{"compound": "tetragonal BiMnNa", "space_group": "P4/nmm", "system": "transition: Néel", "method": "r2SCAN+rVV10 fit to orders", "T_N^MF (total-energy mapping) [K]": 969, "Weiss constant from a fit to ordered spin states [K]": -1405, "magnon bandwidth from energy mapping [meV]": 111, "magnon velocity from energy mapping [km s⁻¹]": 25.1}